Simulation summary

## SrPuCl$_4$ in C2/c, No. 15
time-dependent LDA results
main EELS peak energy (TDDFT): 27.2 eV